Computed values

| formula | space group | case | method | remark | direct multiphonon capture cross-section at 300 K (hole capture at charge +2) [cm²] | direct multiphonon capture cross-section at 450 K (hole capture at charge +2) [cm²] | direct multiphonon capture coefficient at 300 K (hole capture at charge +2) [cm³/s] | activation energy of the capture cross-section near 300 K (hole capture at charge +2) [eV] |
|---|---|---|---|---|---|---|---|---|
| monoclinic HfO2 | P2_1/c, #14 | substitutional Re impurity at the Hf site, net spin moment: 0 μB for charge +3, 1 μB for charge +2 | HSE06 + one-dimensional multiphonon theory | the host also self-traps holes; the repulsion is overstated; such values missed their lab check badly, and real capture can be far faster | 2.1e-23 | 1.3e-22 | 1.4e-16 | 0.13 |